First-principles data

Q: What does DFT-LDA give for a (001) superlattice of perovskite SrTiO3 and BaTiO3 (3 and 1 cation planes in turn, stress-free, space group Pc, pseudocubic axes a ≤ b) (remark: not checked against measurements; the cell is polar, so this may be a frozen ferroelectric's response; its symmetry isn't settled; omits the quantum motion that keeps real SrTiO3 non-polar)?
A: The ionic polarization from formal charges is 9.2 μC/cm².

Task: estimate the DFT-LDA result for the perovskite modification of BaTiO3 ((001) layer strained to match the SrVO3 lattice in plane, P4mm symmetry, referred to pseudocubic axes a ≤ b) (remark: not checked against measurements; the cell is polar, so this may be a frozen ferroelectric's response).
Answer: ionic polarization from formal charges 40.9 μC/cm²

Q: What does r2SCAN+rVV10 give for rutile TiO2–ZrO2 with (100) superlattice ordering (layers 5 and 1 cation planes thick, unstressed P2 cell, in the ideal rutile frame) (remark: not checked against measurements; the rutile cell can't hold a distortion that may lower it; functionals disagree on how polar it is; the cell is polar, so this may be a frozen ferroelectric's response; undoped rutile TiO2 comes out much too soft)?
A: The ionic polarization from formal charges is 11.9 μC/cm².

Q: What does r2SCAN+rVV10 give for (Al + Ta)-doped rutile TiO2 (8-f.u. cell, Ti sites substituted with 1 Al and 1 Ta) (lowest-energy arrangement identified, zero stress, space group Cm (No. 8), axes of the ideal rutile cell with a ≤ b) (remark: not checked against measurements; the cell is polar, so this may be a frozen ferroelectric's response; undoped rutile TiO2 comes out much too soft; includes local shifts around the defects)?
A: The ionic polarization from formal charges is 6.6 μC/cm².

Q: What does DFT-LDA give for the perovskite modification of KNbO3 ((001) film, biaxial ε_∥ = +1%, SG Amm2, pc axes a ≤ b) (remark: not checked against measurements; the cell is polar, so this may be a frozen ferroelectric's response)?
A: The ionic polarization from formal charges is 23.6 μC/cm².

Task: estimate the r2SCAN+rVV10 result for a SrTiO3–BaZrO3 perovskite superlattice with (110) orientation (1 and 1 cation planes in turn, stress-free, space group Fmm2, pseudocubic axes a ≤ b) (remark: not checked against measurements; the cell is polar, so this may be a frozen ferroelectric's response; omits the quantum motion that keeps real SrTiO3 non-polar).
Answer: ionic polarization from formal charges 20.6 μC/cm²

Task: estimate the r2SCAN+rVV10 result for perovskite SrTiO3 with 1 In for Ti and 1 Ta for Ti in 4 formula units (lowest arrangement found, stress-free, space group P1, pseudocubic axes a ≤ b ≤ c) (remark: not checked against measurements; the cell is polar, so this may be a frozen ferroelectric's response; omits the quantum motion that keeps real SrTiO3 non-polar; includes local shifts around the defects).
Answer: ionic polarization from formal charges 10.1 μC/cm²

Task: estimate the r2SCAN+rVV10 result for perovskite-phase SrTiO3 with Zr occupying 1 of the Ti sites in 4 formula units (strained (001) film lattice-matched in plane to SrMoO3, P1 space group, indexed on the pseudocubic cell with a ≤ b) (remark: not checked against measurements; for one orientation of the dopants; the cell is polar, so this may be a frozen ferroelectric's response; omits the quantum motion that keeps real SrTiO3 non-polar; includes local shifts around the defects).
Answer: ionic polarization from formal charges 14.8 μC/cm²

Task: estimate the DFT (PBEsol) result for perovskite SrTiO3 with 1 Ga substituting for Ti and 1 H interstitial per 8 formula units (minimum-energy configuration among those sampled, fully optimized, P1 symmetry, a ≤ b ≤ c in pseudocubic notation) (remark: not checked against measurements; functionals disagree on whether it's polar; the cell is polar, so this may be a frozen ferroelectric's response; omits the quantum motion that keeps real SrTiO3 non-polar; includes local shifts around the defects).
Answer: ionic polarization from formal charges 12.0 μC/cm²

Task: estimate the r2SCAN+rVV10 result for the perovskite modification of SrTiO3 ((001) epilayer with -3% biaxial strain, sp. gr. I4cm, pseudocubic a ≤ b) (remark: not checked against measurements; the cell is polar, so this may be a frozen ferroelectric's response; omits the quantum motion that keeps real SrTiO3 non-polar).
Answer: ionic polarization from formal charges 20.6 μC/cm²

Task: estimate the DFT-LDA result for S-doped rutile TiO2 (1 S replacing O in 8 formula units) (stress-free, space group Cm, the ideal rutile cell's axes a ≤ b) (remark: not checked against measurements; the cell is polar, so this may be a frozen ferroelectric's response; undoped rutile TiO2 comes out much too soft; includes local shifts around the defects).
Answer: ionic polarization from formal charges 23.7 μC/cm²

Q: What does DFT-LDA give for Ruddlesden-Popper Ca3Ti2O7 ((001) film at +2% biaxial strain, space group Cmc21, the ideal Ruddlesden-Popper cell's axes a ≤ b) (remark: not checked against measurements; the cell is polar, so this may be a frozen ferroelectric's response)?
A: The ionic polarization from formal charges is 21.0 μC/cm².

Task: estimate the DFT-LDA result for TiO2 in the rutile structure with 4 Ta in place of Ti and 1 vacant Ti site for every 16 formula units (space group F222, lowest-energy configuration sampled, fully relaxed at zero pressure, a ≤ b in the parent rutile frame) (remark: not checked against measurements; the rutile cell can't hold a distortion that may lower it; functionals disagree on whether it's polar; undoped rutile TiO2 comes out much too soft; includes local shifts around the defects).
Answer: ionic polarization from formal charges 0.0 μC/cm²

Q: What does DFT-LDA give for anatase-type TiO2 containing 1 interstitial H and 1 Ti-site B for every 8 formula units (stress-free P1 structure, lowest-energy arrangement identified, parent anatase axes, a ≤ b) (remark: not checked against measurements; the cell is polar, so this may be a frozen ferroelectric's response; includes local shifts around the defects)?
A: The ionic polarization from formal charges is 26.6 μC/cm².

Task: estimate the DFT-LDA result for perovskite SrHfO3 with 1 Al for Hf and 1 interstitial H in 8 formula units (lowest arrangement found, stress-free, space group P1, pseudocubic axes a ≤ b ≤ c) (remark: not checked against measurements; the cell is polar, so this may be a frozen ferroelectric's response; includes local shifts around the defects).
Answer: ionic polarization from formal charges 2.8 μC/cm²

Task: estimate the DFT-LDA result for anatase-type TiO2 containing 1 interstitial H and 1 Ti-site Y for every 8 formula units (stress-free P1 structure, lowest-energy arrangement identified, parent anatase axes, a ≤ b) (remark: not checked against measurements; the cell is polar, so this may be a frozen ferroelectric's response; includes local shifts around the defects).
Answer: ionic polarization from formal charges 5.7 μC/cm²

Task: estimate the r2SCAN+rVV10 result for Te-doped rutile TiO2 (1 Te replacing Ti in 8 formula units) (stress-free, space group Cm, the ideal rutile cell's axes a ≤ b) (remark: not checked against measurements; functionals disagree on whether it's polar; the cell is polar, so this may be a frozen ferroelectric's response; undoped rutile TiO2 comes out much too soft; includes local shifts around the defects).
Answer: ionic polarization from formal charges 3.3 μC/cm²

Task: estimate the r2SCAN+rVV10 result for perovskite CaTiO3 with 3 Zr for Ti in 8 formula units (one quasi-random cell, stress-free, space group P1, pseudocubic axes a ≤ b ≤ c) (remark: not checked against measurements; the cell is polar, so this may be a frozen ferroelectric's response; includes local shifts around the defects).
Answer: ionic polarization from formal charges 6.3 μC/cm²

Q: What does DFT-LDA give for Zr-doped rutile TiO2 (1 Zr replacing Ti in 8 formula units) ((001)-oriented C2 film, biaxial misfit strain u_m = +2%, parent rutile cell axes ordered a ≤ b) (remark: not checked against measurements; functionals disagree on how polar it is; the cell is polar, so this may be a frozen ferroelectric's response; undoped rutile TiO2 comes out much too soft; includes local shifts around the defects)?
A: The ionic polarization from formal charges is 3.0 μC/cm².

Q: What does DFT (PBEsol) give for perovskite SrTiO3 with 1 Zr for Ti in 8 formula units (stress-free, space group R3, pseudocubic axes a ≤ b ≤ c) (remark: not checked against measurements; the cell is polar, so this may be a frozen ferroelectric's response; omits the quantum motion that keeps real SrTiO3 non-polar; includes local shifts around the defects)?
A: The ionic polarization from formal charges is 18.0 μC/cm².

Task: estimate the DFT (PBEsol) result for the perovskite modification of CaTiO3 ((001) film at +3% biaxial strain, space group Pmn21, pseudocubic axes a ≤ b) (remark: not checked against measurements; the cell is polar, so this may be a frozen ferroelectric's response).
Answer: ionic polarization from formal charges 26.3 μC/cm²

Task: estimate the r2SCAN+rVV10 result for anatase TiO2 with 1 Mg for Ti and 1 O vacancy in 8 formula units (lowest arrangement found, stress-free, space group Cm, the ideal anatase cell's axes a ≤ b) (remark: not checked against measurements; the anatase cell is probably only metastable; an anion lies between two sites, so this means little; the cell is polar, so this may be a frozen ferroelectric's response; includes local shifts around the defects).
Answer: ionic polarization from formal charges 7.0 μC/cm²

Q: What does DFT-LDA give for the perovskite modification of PbHfO3 (R3c, cell relaxed at zero pressure, pseudocubic frame with a ≤ b ≤ c) (remark: not checked against measurements; the cell is polar, so this may be a frozen ferroelectric's response)?
A: The ionic polarization from formal charges is 36.5 μC/cm².

Q: What does r2SCAN+rVV10 give for Hf-doped rutile TiO2 (1 Hf replacing Ti in 8 formula units) (Cm phase, epitaxially strained in the (110) plane to match SnO2, ideal rutile parent axes ordered a ≤ b) (remark: not checked against measurements; functionals give different space groups; for one orientation of the dopants; the cell is polar, so this may be a frozen ferroelectric's response; undoped rutile TiO2 comes out much too soft; includes local shifts around the defects)?
A: The ionic polarization from formal charges is 21.6 μC/cm².

Task: estimate the r2SCAN+rVV10 result for a rutile TiO2 supercell (12 formula units) containing 1 oxygen vacancy and 1 Be substituting for Ti (space group P1, lowest-energy configuration sampled, fully relaxed at zero pressure, a ≤ b in the parent rutile frame) (remark: not checked against measurements; the cell is polar, so this may be a frozen ferroelectric's response; undoped rutile TiO2 comes out much too soft; includes local shifts around the defects).
Answer: ionic polarization from formal charges 12.9 μC/cm²

Task: estimate the DFT (PBEsol) result for V/N co-substituted rutile TiO2 (1 Ti-site V and 1 O-site N per 8 f.u.) (lowest-energy arrangement identified, zero stress, space group Cm (No. 8), axes of the ideal rutile cell with a ≤ b) (remark: not checked against measurements; the cell is polar, so this may be a frozen ferroelectric's response; undoped rutile TiO2 comes out much too soft; includes local shifts around the defects).
Answer: ionic polarization from formal charges 22.2 μC/cm²

Task: estimate the DFT-LDA result for perovskite-phase SrTiO3 with Ca occupying 1 of the Sr sites in 8 formula units (P-4m2, cell relaxed at zero pressure, pseudocubic frame with a ≤ b ≤ c) (remark: not checked against measurements; functionals disagree on whether it's polar; omits the quantum motion that keeps real SrTiO3 non-polar; includes local shifts around the defects).
Answer: ionic polarization from formal charges 0.0 μC/cm²

Task: estimate the DFT (PBEsol) result for Ruddlesden-Popper Sr3Ti2O7 with 2 Hf for Ti in 2 formula units (lowest arrangement found, stress-free, space group Cc, the ideal Ruddlesden-Popper cell's axes a ≤ b) (remark: not checked against measurements; the cell is polar, so this may be a frozen ferroelectric's response; includes local shifts around the defects).
Answer: ionic polarization from formal charges 8.4 μC/cm²

Task: estimate the DFT (PBEsol) result for rutile TiO2 with 1 Al for Ti and 1 F for O in 8 formula units (lowest arrangement found, (110) film clamped to the lattice of SnO2, space group P1, the ideal rutile cell's axes a ≤ b) (remark: not checked against measurements; the cell is polar, so this may be a frozen ferroelectric's response; undoped rutile TiO2 comes out much too soft; includes local shifts around the defects).
Answer: ionic polarization from formal charges 19.5 μC/cm²

Q: What does r2SCAN+rVV10 give for a (001) superlattice of rutile TiO2 and GeO2 (3 and 1 cation planes in turn, stress-free, space group Amm2, the ideal rutile cell's axes a ≤ b) (remark: not checked against measurements; the cell is polar, so this may be a frozen ferroelectric's response; undoped rutile TiO2 comes out much too soft)?
A: The ionic polarization from formal charges is 13.4 μC/cm².

Q: What does r2SCAN+rVV10 give for a rutile TiO2 supercell (8 formula units) containing 1 oxygen vacancy and 2 Al substituting for Ti (epitaxial (101) film at 50% of the coherent strain on MoO2, lowest in energy of the configurations tested, P1, referred to ideal rutile axes) (remark: not checked against measurements; the cell is polar, so this may be a frozen ferroelectric's response; undoped rutile TiO2 comes out much too soft; includes local shifts around the defects)?
A: The ionic polarization from formal charges is 16.1 μC/cm².

Task: estimate the r2SCAN+rVV10 result for Ruddlesden-Popper Sr5Ti4O13 ((001) film at +0.5% biaxial strain, space group Ccc2, the ideal Ruddlesden-Popper cell's axes a ≤ b) (remark: not checked against measurements; functionals disagree on whether it's polar; the cell is polar, so this may be a frozen ferroelectric's response; its symmetry isn't settled).
Answer: ionic polarization from formal charges 4.2 μC/cm²